PBEsol ΔSCF on r²SCAN+rVV10 geometries gives a Hf atom (in Cl3Hf; bonded to 3 Cl, and to 2 O of the surface) of the adsorbed product of the step O-H* + HfCl4 → O-HfCl3* + HCl on hydroxylated anatase TiO2(001) slab with 4.7 terminally bound OH per nm² of surface (coverage 0.78 per nm²) (remark: not checked against measurements; the real surface's full reconstruction is left out; the product may have lower forms; less sure for a transition metal in a compound) a Hf 4f7/2 binding energy shift relative to Hf bonded to 4 Cl in gas-phase HfCl4 of -1.95 eV. GGA-PBEsol gives defective monoclinic HfO2 (P21/c) containing non-charge-compensated O vacancies, 1.56% of O sites (clamped to the polar phase's (001) plane at -2% biaxial strain, in its own lowest orientation, Hf32O63 cell) (remark: not checked against measurements) an energy relative to the polar o-phase (Pca2_1) film of -45.9 meV per formula unit. r²SCAN+rVV10 gives wurtzite ZnO with 8.33% Li and 8.33% In on the cation sublattice (stress-free, one quasi-random Zn40Li4In4O48 cell, uniform polarization reversal through the layered hexagonal structure) (remark: not checked against measurements) an activation barrier for ferroelectric switching of 64.2 meV per formula unit, an energy of the switched state relative to the initial state, with the dopant sites unchanged of 0.0 meV per formula unit and a spontaneous polarization P_s (half the switched charge along c) of 79.0 μC/cm². HISS gives substitutional N at the O site in amorphous Ga2O3 (at an O site originally bonded to Ga at 1.79 Å, Ga at 1.86 Å, Ga at 1.98 Å) (remark: a learned potential made the glass; not checked against measurements, and a related check on crystals missed; one site in one model) a (-/+) thermodynamic transition level below the conduction band edge of 2.36 eV and a (-/+) thermodynamic transition level above the valence band edge of 2.12 eV. r²SCAN+rVV10//rev-vdW-DF2 gives SiN(CH3)2* -> N(CH3)2* + Si* on CoSi2(111) with Si termination (remark: not checked against measurements) a reaction energy E_rxn, non-interacting separate adsorbates of 0.14 eV. ωB97M-V/C-PCM//B3LYP-D4 with no outer waters and a literature proton hydration energy gives the reaction [TiCl(OH)3(H2O)2](aq) ⇌ [TiCl(OH)4]⁻(aq) + H2O + H⁺(aq) (remark: the same calculation in ωB97M-V/SMD missed its lab check) a dissociation constant (pKa, 25 °C) of 1.0. TASK on r²SCAN+rVV10 geometries predicts that hexagonal 2H-MoTe2 (P63/mmc) with Mo sites 4.17% occupied by Re (5.4×10²⁰ dopants/cm³) (bulk layered crystal, periodic array of neutral dopants, at the undoped r2SCAN+rVV10 lattice, site symmetry mm2, no spin-orbit coupling) (remark: not checked against measurements; another form is close in energy, and other methods may prefer it) has an energy of the conduction valley at K relative to the band edge (undoped host) of 0.027 eV, a change on doping in the energy of the conduction valley at K relative to the band edge of -0.018 eV, a depth of the valence valley at K below the valence band edge (undoped host) of 0.038 eV and a change on doping in the depth of the valence valley at K below the valence band edge of -0.012 eV. r²SCAN+rVV10 gives the reaction Hf-O + H2 → Hf-H + H-O of one molecule with one Hf-O bond in amorphous HfSiO4 (at one 1.94 Å bond picked for a low transition state and for a low product, with the attacked Hf bonded to 7 O, and the leaving O to 2 Hf at an angle of 122° to the bond, in the product) (remark: a learned potential made the glass; other bonds change too; the attacked bond doesn't fully break) a leaving-group distance d(Hf–O_lg) at the attacked Hf of 2.12 Å, a distance of the molecule's attacking hydrogen atom from the attacked hafnium atom of 1.93 Å, a distance between the attacking H of the molecule and the transferred H of 2.45 Å and a distance between the leaving O and the transferred H of 0.97 Å. GGA-PBEsol predicts that B32 LiZn (r2SCAN structure) has a Fermi velocity averaged over the Fermi surface of 10.7 ×10⁵ m/s. one-shot HSE06 on r²SCAN+rVV10 orbitals and geometries predicts that a substrate-free HfO2 film 3 cation layers thick, cut parallel to the (111) plane of the monoclinic P21/c crystal (in-plane lattice relaxed, with areas as cut, bare) (remark: not checked against measurements; the k-mesh can miss a band edge) has an electron affinity measured from the bulk E_C to the mean of the two surface vacuum levels of 2.35 eV. r²SCAN+rVV10 gives the etch step (*Si)SiI3 → *SiI + SiI2(g) (SiI2 leaving) on hydrogen-terminated silicon (111) with one Si-H bond per top-layer atom (1.15 nm² cell) a zero-point correction to the activation barrier of -0.03 eV and a zero-point correction to the reaction energy (to the separated products) of -0.04 eV. r²SCAN gives a Zn atom (neighbours O at 1.94, 1.97, 1.99 and 2.08 Å; nearest metal Ga at 2.77 Å; 3.69 Å from the defect) at an O vacancy (charge +1; the missing O was bonded to 2 In and 1 Ga; nearest metals Ga at 1.8 Å, In at 2.2 Å, In at 2.2 Å, Ga at 3.3 Å and Ga at 3.5 Å) in In-Ga-Zn oxide (amorphous, 1:1:2 metal atomic ratio) (remark: not checked against measurements; a learned potential made the glass; it may ionize in a larger cell; the isotropic part lacks core polarization; this form is never the stable one in HSE06) a contact hyperfine coupling to the Zn-67 nucleus of 22.5 MHz, a smallest-magnitude principal component of the zinc-67 hyperfine interaction of 21.8 MHz, a principal ⁶⁷Zn hyperfine coupling constant of intermediate magnitude of 22.5 MHz and a ⁶⁷Zn hyperfine tensor eigenvalue of greatest magnitude of 23.2 MHz. r²SCAN gives a Ga atom (bonded to 4 O; 3.31 Å from the defect) at an O vacancy holding one H (charge -1; as H on metal; the missing O was bonded to 2 In and 1 Ga; nearest metals In at 1.4 Å, In at 1.8 Å, Ga at 2.3 Å, Zn at 3.4 Å and Zn at 3.4 Å) in In-Ga-Zn oxide (amorphous, 1:3:2 metal atomic ratio) (remark: not checked against measurements; a learned potential made the glass; metals trap two of the electrons, and in HSE06 such forms are almost never as stable as charge +1; without the cell's charged background, about 0.2 eV higher per unit of positive charge; with the core hole its sign may differ) a ΔE_B(Ga 1s, initial state) with respect to the pristine-film Ga average of 0.08 eV and a Ga 1s binding energy shift in the initial-state approximation, relative to the same atom without the defect of 0.07 eV. RPBE on r²SCAN+rVV10 geometries gives a short-circuited Pt(001)/PbTiO3(001)/Pt(001) capacitor with a tetragonal P4mm film (17 cation planes thick, ending in TiO2, fcc Pt strained to fit the film, abrupt single-domain model) (remark: the same calculation in HSE06 missed its lab check; a band edge may be pinned at the Fermi level) an n-type SBH (polarization away from the interface) of 0.68 eV, an electron injection barrier at the electrode to which the polarization points of 0.20 eV, a depth of the valence-band maximum below the electrode Fermi level (P away from the interface) of 1.08 eV and a depth of the valence-band maximum below the electrode Fermi level (P toward the interface) of 1.56 eV. transition-state theory on HSE06-D3(BJ)//r²SCAN+rVV10 gives the reaction Si2H6(g) → Si2H5* + H* (dissociative adsorption) at the two atoms of one dimer (bare Si and bare Si) on clean Si(001)-2x1, one Sn in the nearest non-bonded like site of the top layer (2.36 nm² cell) (remark: r2SCAN+rVV10 missed its lab check on barriers) a log10 k (s⁻¹) for barrier crossing from the adsorbed state, 1000 °C of 10.6. HSE06-D3(BJ)//r²SCAN+rVV10 predicts that the reaction GeH3* → GeH* + H2(g) (elimination from an adsorbed fragment; the group's H leaves with one of its own H atoms) at two bonded surface atoms (Ge-GeH3 and Ge-H) on otherwise H-covered Si(110) (1.25 nm² cell) (remark: not checked against measurements; the surface rearranged as it relaxed) has a net reaction energy to the desorbed, separated products of 1.56 eV, a pre-desorption reaction energy (to adsorbed products) of 1.40 eV and a product desorption energy of 0.16 eV.